RbHoTe2 (R-3m, No. 166) was studied in r2SCAN+rVV10, where its electron eff. mass (ab plane) equals 0.41 m_e and its effective electron mass in the c direction equals 0.71 m_e.
Within r2SCAN+rVV10, FrRb4Br5 (Immm, No. 71) is found to have a conduction-band effective mass along a of 0.37 m_e, a m_e*[010] of 0.37 m_e and an effective electron mass in the c direction of 0.39 m_e.
Within r2SCAN+rVV10, C4H18N2O9P2 (P-1) is found to have an effective mass of electrons at an angle of 21° to the normal of the ab plane of 0.69 m_e, an electron effective mass m* along a direction tilted 23° from the reciprocal axis b* of 1.0 m_e and an electron effective mass m_e* at 11° from a of 1.5 m_e.
Within r2SCAN, PbTm2S4 (Pnma, No. 62) is found to have a m_e*[010] of 1.3 m_e, an effective electron mass in the c direction of 1.9 m_e and a conduction-band effective mass along a of 2.1 m_e.
C10H16MoN6 (P-1, No. 2) was studied in r2SCAN+rVV10, where its conduction-band effective mass along a equals 0.73 m_e, its electron mass 16° off the c-axis equals 8.4 m_e and its electron effective mass m* along a direction tilted 3° from the reciprocal axis b* equals 19 m_e.
Y4C2SeS (P-6m2) was studied in r2SCAN, where its electron eff. mass (ab plane) equals 0.22 m_e and its effective electron mass in the c direction equals 0.70 m_e.
AlPSe2S2 (P1, No. 1) was studied in r2SCAN+rVV10, where its effective mass of electrons at an angle of 16° to the normal of the ab plane equals 0.51 m_e, its electron effective mass m_e* at 6° from a equals 0.87 m_e and its conduction-band effective mass at 16° to the b direction equals 0.92 m_e.
Within r2SCAN+U, NaCeP2O7 (Pnma, No. 62) is found to have a conduction-band effective mass along a of 9.9 m_e.
Ag2UBr6 (R-3) was studied in r2SCAN+U, where its electron eff. mass (ab plane) equals 11 m_e and its effective electron mass in the c direction equals 46 m_e.
Within r2SCAN, Sr2MgRhO6 (I4/m) is found to have an electron eff. mass (ab plane) of 0.50 m_e and an effective electron mass in the c direction of 22 m_e.
Li2PbThTe4 (P2/m) was studied in r2SCAN+rVV10, where its m_e*[010] equals 0.47 m_e, its conduction-band effective mass along the [101] axis equals 0.50 m_e and its m_e* at 2° from [10−1] equals 8.8 m_e.
Within r2SCAN+rVV10, NpSn2F8 (C2/m) is found to have a m_e*[010] of 12 m_e.
Pb2Sb2O7 (Ima2) was studied in r2SCAN, where its m_e*[010] equals 0.84 m_e, its effective electron mass in the c direction equals 0.85 m_e and its conduction-band effective mass along a equals 0.88 m_e.
C5H13NO (P2_12_12_1, No. 19) was studied in r2SCAN+rVV10, where its m_e*[010] equals 1.9 m_e, its conduction-band effective mass along a equals 3.1 m_e and its effective electron mass in the c direction equals 5.8 m_e.
Within r2SCAN+rVV10, C13H10ClNO3S (P-1) is found to have a m_e* at 10° from [1−1−1] of 2.7 m_e, a m_e* at 6° from [1−11] of 17 m_e and a m_e* at 25° from [110] of 42 m_e.
Within r2SCAN+U, PbNiCr2O8 (P-3m1, No. 164) is found to have an electron eff. mass (ab plane) of 1.7 m_e and an effective electron mass in the c direction of 30 m_e.
Within r2SCAN, Sn2Si2O7 (P-1) is found to have a m_e* at 31° from [1−1−1] of 1.2 m_e, a m_e* at 13° from [111] of 2.0 m_e and an electron effective mass m* along a direction tilted 23° from the reciprocal axis b* of 6.0 m_e.
Within r2SCAN, Zr2ON2 (P1, No. 1) is found to have a m_e* at 6° from [011] of 0.64 m_e, a m_e* at 12° from [101] of 0.74 m_e and a m_e* at 12° from [110] of 0.86 m_e.
Within r2SCAN, GdBi2AuO6 (P2/m) is found to have a m_e*[010] of 0.63 m_e, a m_e* at 26° from [10−1] of 0.81 m_e and a m_e* at 5° from [101] of 2.9 m_e.
LaSnF7 (P21) was studied in r2SCAN, where its m_e* at 11° from [10−1] equals 0.88 m_e, its m_e*[010] equals 0.99 m_e and its m_e* at 6° from [101] equals 1.1 m_e.
CsNa2Cl3 (Immm, No. 71) was studied in r2SCAN+rVV10, where its conduction-band effective mass along a equals 0.44 m_e, its effective electron mass in the c direction equals 0.44 m_e and its m_e*[010] equals 0.47 m_e.
Within r2SCAN+rVV10, Tl2NpPuS4 (P2/m, No. 10) is found to have a m_e*[010] of 4.5 m_e and a conduction-band effective mass along a of 20 m_e.
Within r2SCAN+rVV10, Al(SeH)Se (Pm, No. 6) is found to have an effective mass of electrons at an angle of 4° to the normal of the ab plane of 0.50 m_e, an electron effective mass m_e* at 4° from a of 1.7 m_e and a m_e*[010] of 1.9 m_e.
C9H6N3O7Tb (P-1, No. 2) was studied in r2SCAN+rVV10, where its electron effective mass m* along a direction tilted 5° from the reciprocal axis b* equals 2.6 m_e, its electron effective mass m_e* at 4° from a equals 14 m_e and its effective mass of electrons at an angle of 4° to the normal of the ab plane equals 36 m_e.